- a-TiO<sub>2</sub> (4.1 OH/nm²), reaction C4H9S* + H2O → BuSH + OH* at a full inhibitor layer of butanethiol (bound by BuSH + OH* → C4H9S* + H2O; 2.7 per nm²), cell footprint 1.46 nm², gas pressure set to 10 Pa: transition-state theory on r2SCAN+rVV10 (remark: this method missed its lab check on layers' densities and losses; one patch of a glass that a learned potential made) base-10 logarithm of the product desorption rate constant in s⁻¹ at 250 °C 9.2, log10 of the reactive sticking coefficient at 250 °C -0.9
- a-SiO<sub>2</sub> (4.1 OH/nm²), reaction [CH3O3S]* + HfCl4 → Cl* + [CH3O3S]HfCl3 at a full inhibitor layer of methanesulfonic acid (bound by MeSO3H + OH* → CH3SO3* + H2O; 3.4 per nm²), cell footprint 1.45 nm², gas pressure set to 10 Pa: transition-state theory on r2SCAN+rVV10 (remark: not checked against measurements; one patch of a glass that a learned potential made; the slab has a lower form; with estimated vibrations) base-10 logarithm of the product desorption rate constant in s⁻¹ at 250 °C 8.6, log10 of the reactive sticking coefficient at 250 °C -6.5
- a-HfO<sub>2</sub> (6.7 OH/nm²), reaction O-H* + MoO2Cl2 → O-MoO2Cl* + HCl at a full inhibitor layer of butanethiol (bound by BuSH + OH* → C4H9S* + H2O; 3.3 per nm²), less one molecule per cell,, cell footprint 1.19 nm², gas pressure set to 10 Pa: transition-state theory on r2SCAN+rVV10 (remark: not checked against measurements; one patch of a glass that a learned potential made; with estimated vibrations) base-10 logarithm of the product desorption rate constant in s⁻¹ at 400 °C 13.1, log10 of the reactive sticking coefficient at 400 °C -0.5
- a-Al<sub>2</sub>O<sub>3</sub> (7.2 OH/nm²), reaction C3H9OSi* + H* → C3H10OSi at a full inhibitor layer of hexamethyldisilazane (bound by SiMe3(NHSiMe3) + H* → SiC3H9* + SiC3H11N; 2.7 per nm²), surface cell area 1.11 nm²: transition-state theory on r2SCAN+rVV10 (remark: this method missed its lab check on layers' densities and losses; one patch of a glass that a learned potential made; the slab has a lower form) base-10 logarithm of the product desorption rate constant in s⁻¹ at 250 °C 9.1
- Si(110) surface with each topmost Si atom capped by one hydrogen atom, reaction Si-H* + SiH4 → Si-SiH3* + H2, cell footprint 1.25 nm², gas pressure set to 10 Pa: transition-state theory on rev-vdW-DF2//r2SCAN+rVV10 (remark: not checked against measurements) base-10 logarithm of the product desorption rate constant in s⁻¹ at 250 °C 11.8
- OH-covered Cu<sub>2</sub>O(100) (5.6 bridging OH per nm²), a model for native Cu oxide, reaction [C2H3O2]* + Ru(tmm)(CO)3 → [C2H3O2]Ru(tmm)(CO)2* + CO (Ru(tmm)(CO)3 = tricarbonyl(trimethylenemethane)ruthenium) at a full inhibitor layer of acetic acid (bound by AcOH + OH* → C2H3O2* + H2O; 5.6 per nm²), cell footprint 1.43 nm², gas pressure set to 10 Pa: transition-state theory on optB88-vdW//r2SCAN+rVV10 (remark: not checked against measurements; the separated products may be too high; with estimated vibrations) base-10 logarithm of the product desorption rate constant in s⁻¹ at 250 °C 12.5
- (0001) surface of β-Si<sub>3</sub>N<sub>4</sub> with 6.0 OH and 6.0 NH groups per square nanometre, reaction C3H9Si* + H2 → C3H10Si + H* at a full inhibitor layer of (dimethylamino)trimethylsilane (bound by SiMe3(NMe2) + H* → SiC3H9* + C2H7N; 2.0 per nm²), cell footprint 1.50 nm², gas pressure set to 10 Pa: transition-state theory on r2SCAN+rVV10 (remark: this method missed its lab check on layers' densities and losses; the slab has a lower form) base-10 logarithm of the product desorption rate constant in s⁻¹ at 250 °C 12.6, log10 of the reactive sticking coefficient at 250 °C -27.9
- H-covered Si<sub>0.5</sub>Ge<sub>0.5</sub>(100)-(2×1) in which both atoms of every dimer carry one H each, reaction Ge-H* + GeH4 → Ge-GeH3* + H2, cell footprint 1.22 nm², gas pressure set to 10 Pa: transition-state theory on rev-vdW-DF2//r2SCAN+rVV10 (remark: not checked against measurements; one random arrangement of the alloy) base-10 logarithm of the product desorption rate constant in s⁻¹ at 250 °C 11.0